Computed values

1. Nb3ZrCN3 (space group #6), -1.2% equibiaxial strain in (001): DFT (r2SCAN) theoretical band gap 0.0 eV
2. scandium gallium oxide ScGaO3 (space group #194): vdW-DF2 formation energy -2.9 eV atom⁻¹